Simulation summary

We ran PBE+D3(BJ) on SnCuAg2 (space group Pmm2, No. 25) (remark: doubtful: it includes the strain energy of another functional's geometry) and found that its ΔH_f is 0.0 eV per atom. When AlScSb2 (space group P4/mmm, No. 123) is calculated with SevenNet-l3i5 (machine-learned potential), the ΔH_f is -0.4 eV per atom.